B2 FeRh(110) (Pm3̄m), 10.5 Å thin film
functional: PW91
net magnetization: 2.11 μ_B/atom